Calculated properties

compound	symmetry	functional	modulus of rigidity (G) [GPa]	Young's modulus of elasticity [GPa]
SrIr2O7	Imma	r2SCAN	62	158
Sn2Ta	#180	r2SCAN	74	186
Li2UP2	P-3m1	r2SCAN+rVV10	44	106
NbMo3N	P4/nmm	r2SCAN	154	393
Ga2Mo2C	#194	r2SCAN	94	237
NaSb	#62	r2SCAN	9	22
SnAgMg	#216	r2SCAN	25	66
Ge2Si2OS7	I41/a	r2SCAN	11	25
Ti4K2O9	#15	r2SCAN+U	27	72
InTiNb2O6	P63/mcm	r2SCAN	94	237
Mo2Nb3B12	#166	r2SCAN	219	522
Ti2GaLiO6	#8	r2SCAN	72	190
Ni21Mg16O40	#12	r2SCAN+U	111	276
zinc blende RuC	-	PBEsol	59	165
CaGa2	P6/mmm	PBEsol	29	70
Al3ZnSiN5	#8	r2SCAN	126	315
WMn3B4	Amm2	r2SCAN	189	444
Ca2TaSi6N11	P4bm	r2SCAN	80	198
RhSbSe	#198	r2SCAN	75	187
FeF3	P6322	r2SCAN+U	44	107
Ti3P-type Nb3Si	-	r2SCAN	78	205
PdBaO3	#194	r2SCAN+rVV10	62	159
NaTlS	Pnma	r2SCAN	10	27
TaCuAg2Te4	#111	r2SCAN	13	33
AlTa7N8	Fm-3m	r2SCAN	129	343
PdNa2H4	#64	r2SCAN+rVV10	23	56
HfTaB2	Amm2	r2SCAN	197	466
W2VTiC4	#164	r2SCAN	209	519
olivine-type Mg2GeS4	-	r2SCAN	32	81
RhLi2	#155	r2SCAN	25	68
InCsTe2	#140	r2SCAN+rVV10	12	29
CoBe3S4	#121	r2SCAN	57	141